C6H5FN2 [P-1] (external pressure of 6 GPa) was studied in mTASK, where its calculated direct gap Eg,dir equals 4.042 eV.
Within MACE-MPA-0 (machine-learned potential), Ge2Si3 [Imma] (+2% biaxial strain in the (010) plane) is found to have a strain energy of 8.528 meV atom⁻¹ and a direction-averaged in-plane stress σip (positive for tension) of 3.096 GPa.